Computed values

the reaction Ti(CH3CH(CH3)OH)(CH3CH(CH3)O)2N* → Ti(CH3CH(CH3)O)2N* + CH3CH(CH3)OH* on N/Ti-terminated TiN(100) by harmonic transition-state theory on r2SCAN+rVV10//rev-vdW-DF2 (remark: the same calculation in rev-vdW-DF2 missed its lab check on barriers) -> log10 of the forward rate constant in s⁻¹ (200 °C) 8.3, log10 of the forward rate constant in s⁻¹ (300 °C) 9.2, log10 of the forward rate constant in s⁻¹ (400 °C) 9.8, log10 of the backward rate constant in s⁻¹ (300 °C, per site at unit coverages) 12.1